Simulation summary

Calculations on the reaction CHCHCH* → CHCHC* + H* on Al-terminated RuAl(100) with optB88-vdW//rev-vdW-DF2 (remark: not checked against measurements) yield a ΔE of reaction with adsorbates at infinite separation of 0.78 eV.

With rev-vdW-DF2//r²SCAN+rVV10, we obtain for the reaction N-H* + SiMe3(NHSiMe3) → N-SiMe3* + SiMe3(NH2) (SiMe3(NHSiMe3) = hexamethyldisilazane) on amorphous Si3N4 with surface densities of 4.3 NH2 and 4.3 NH per nm² (supercell area of 1.16 nm²) (remark: r2SCAN+rVV10 missed its lab check on barriers; its edge-sharing tetrahedra may be unusually reactive; one patch of a glass that a learned potential made; the slab has a lower form) a reaction barrier from the adsorbed state of 1.66 eV and a TS energy relative to separated reactants of 0.92 eV.

Calculations on octafluorocyclobutane adsorbed on dried amorphous SiO2, with strained, exposed Si and 1.4 free OH per nm² (molecular adsorption, coverage 0.69 nm⁻²) with rev-vdW-DF2//r²SCAN+rVV10 (remark: the same calculation in r2SCAN+rVV10 missed its lab check; one small patch, and a learned potential made the glass; the surface is metastable, as it has a lower form) yield an E_slab+ads − E_slab − E_ads,free of -0.34 eV.

Calculations on an O atom (bonded to 2 In and 2 Zn at 1.93 to 2.32 Å) in amorphous ternary oxide containing indium and zinc in a mole ratio of 1 to 2 (pristine, quenched model 1) with HSE06 on r²SCAN geometries (remark: such values missed their lab check; a learned potential made the glass) yield an oxygen-17 quadrupolar coupling C_Q of 1.80 MHz.

Calculations on Y,Ti-codoped polar orthorhombic (Pca2_1) HfO2 with Y on 6.25% and Ti on 3.12% of the cation sites and compensating vacancies on 1.56% of the O sites (fully relaxed, single Hf29Y2TiO63 SQS) with DFT (LDA) yield a mean static dielectric constant at fixed strain of 22.1, a κ along the long axis a (static, fixed strain) of 19.3, a strain-clamped static dielectric constant εbb of 23.5 and an εcc(0) at fixed strain, c being the polar axis of 23.4.

With harmonic transition-state theory on rev-vdW-DF2, we obtain for the reaction Al(acac)(CH3)2* → Al(CH3)2* + acac* on Mo(321) (acac: acetylacetonate) (remark: this method missed its lab check on barriers; the barrier may be far too high, as the path may not begin at the reactant's lowest pose) a log10 kf(200 °C) in s⁻¹ of 4.2, a log10 kf(300 °C) in s⁻¹ of 5.8, a log10 kf(400 °C) in s⁻¹ of 7.0, a log10 of the backward rate constant in site⁻¹ s⁻¹ at 300 °C and unit coverages of 4.3 and a log10 of the reaction probability per incident gas molecule at 300 °C of 0.0.

Calculations on an O atom (bonded to 3 Ga and 1 Zn; 4.00 Å from the defect) at interstitial H (charge +1; as a hydroxyl; nearest metals Ga at 2.5 Å, Zn at 2.6 Å, Ga at 2.8 Å, Ga at 3.4 Å and Zn at 3.5 Å) in amorphous Ga-Zn oxide (Ga:Zn = 5:1) with DFT (r2SCAN) (remark: such values missed their lab check; a learned potential made the glass; includes a lasting rearrangement of the glass) yield an oxygen-17 quadrupolar coupling C_Q of -1.78 MHz and a ηQ of 0.54.

With HSE06 on r²SCAN geometries, we obtain for an O atom (bonded to 1 In, 1 Ga and 1 Zn; 3.29 Å from the defect) at an O vacancy holding one H (charge -1; as H on metal; the missing O was bonded to 2 In and 2 Zn; nearest metals Zn at 1.9 Å, In at 2.0 Å, In at 2.5 Å, Zn at 2.8 Å and In at 3.5 Å) in amorphous InGaZnO4 (cooled at 270 K/ps) (remark: such values missed their lab check; a learned potential made the glass; metals trap two of the electrons, and in HSE06 such forms are almost never as stable as charge +1; includes a lasting rearrangement of the glass) an oxygen-17 quadrupolar coupling C_Q of 5.40 MHz.

Calculations on an O atom (neighbours Zn at 1.92 Å (which has 4 O), Zn at 1.93 Å (3 O), Zn at 2.00 Å (4 O), Zn at 2.03 Å (3 O); 2.46 Å from the defect) at an O vacancy holding one H (charge +1; as H on metal; the missing O was bonded to 4 Zn; nearest metals Zn at 1.7 Å, Zn at 2.1 Å, Zn at 2.7 Å, Zn at 2.7 Å and Ga at 3.2 Å) in amorphous ternary oxide containing gallium and zinc in a mole ratio of 1 to 5 with HSE06 ΔSCF on r²SCAN geometries (remark: not checked against measurements; a learned potential made the glass; without the cell's charged background, about 0.2 eV higher per unit of positive charge) yield an EB(O 1s) − ⟨EB(O 1s, defect-free film)⟩ of 0.44 eV.

Calculations on the etch step (*NH)2(*O)Si(OH) + HCl(g) → (*NH)(*O)SiCl(OH) + *NH2 (HCl breaking the Si-N back bond) on amorphous Si2N2O with 1.7 × 10¹⁴ NH2/cm², 3.4 × 10¹⁴ OH/cm² and 3.4 × 10¹⁴ NH/cm² (central Si with r(Si–O) = 1.62, 1.66 Å and r(Si–N) = 1.70, 1.73 Å before reaction, scissile bond 1.73 Å, A_cell = 1.18 nm²) with r²SCAN+rVV10 (remark: one patch of a glass that a learned potential made; one site of one small amorphous model; the saddle covers only a later part of the step; the surface is metastable, as it has a lower form) yield a Si-Cl distance at the transition state (a bond that the reaction forms) of 2.44 Å, a N-H distance at the transition state (a bond that the reaction forms) of 1.03 Å, a chlorine–hydrogen separation in the transition state for the bond that breaks of 2.38 angstrom and a silicon–nitrogen separation in the transition state for the bond that breaks of 1.98 angstrom.

With r²SCAN + harmonic transition-state theory, we obtain for an O vacancy near the interface of amorphous Al2O3 on amorphous InGa3Zn2O8 (0.7 Å into the amorphous Al2O3 from interface 1, total charge +1, reaction: H in the O vacancy → the vacancy + H on a nearby anion) (remark: one path at one site in one model; only H's modes are counted; no tunnelling; not checked against measurements) a forward kinetic isotope effect, kH/kD, at 125 °C of 2.1, a forward kinetic isotope effect, kH/kD, at 400 °C of 1.7, a factor by which the reverse reaction is faster with hydrogen than with deuterium at 125 °C of 4.3 and a factor by which the reverse reaction is faster with hydrogen than with deuterium at 400 °C of 2.5.

Calculations on an isolated neutral Se–W atom pair (best candidate found for the electronic ground state) with scalar-relativistic r²SCAN yield an energy of the highest occupied orbital at an internuclear distance of 1.4 Å of -5.08 eV, an energy of the highest occupied orbital at an internuclear distance of 1.5 Å of -4.93 eV, an energy of the highest occupied orbital at an internuclear distance of 1.6 Å of -4.78 eV, an energy of the highest occupied orbital at an internuclear distance of 1.8 Å of -4.82 eV, an energy of the highest occupied orbital at an internuclear distance of 2 Å of -5.06 eV and an energy of the highest occupied orbital at an internuclear distance of 2.2 Å of -4.29 eV.

With RPBE//rev-vdW-DF2, we obtain for the elementary step *CH3NH2 → *CH3NH + *H on the Si/Ti-terminated (131) facet of TiSi2 (C54 structure, a < b < c) an Ea from the adsorbed reactant of 1.08 eV and a transition-state energy referenced to the vapour-phase reactant of 0.02 eV.

Calculations on an isolated pair of neutral Al and Se atoms (lowest electronic state found, relative to the separate atoms) with scalar-relativistic Hartree-Fock (remark: not checked against measurements) yield an interaction energy at a separation of 0.5 Å of 905.8 eV, an interaction energy at a separation of 0.7 Å of 303.2 eV, an interaction energy at a separation of 0.8 Å of 182.9 eV, an interaction energy at a separation of 0.9 Å of 116.3 eV, an interaction energy at a separation of 1 Å of 77.16 eV and an interaction energy at a separation of 1.1 Å of 52.35 eV.

Calculations on an O atom (bonded to H and C, and to Hf of the surface) of intact adsorbed acetic acid on clean (-111) face of HfO2 in the monoclinic phase (adsorbed at an areal density of 0.76/nm²) with r²SCAN+rVV10 (remark: at best metastable, as a reacted form is lower) yield an O–H bond length of 0.96 angstrom, an O–C bond length of 1.55 angstrom, an O–Hf bond length to the surface of 2.26 angstrom and a z − z(top heavy atom of the adsorbate-free surface) of 1.2 angstrom.

With ωB97X-D3(BJ), we obtain for gaseous IF4 (name: iodine tetrafluoride) a zero-point vibrational energy (ZPVE) of 0.209 eV, a lowest harmonic vibrational frequency of 118 cm⁻¹ and a harmonic wavenumber of the highest-frequency mode of 618 cm⁻¹.